First-principles data

Q: What does DFT (r2SCAN) give for As₂KLa₂O₅Ru₂Sc₂ (#139)?
A: The magnetic moment is 0.00 μB per atom.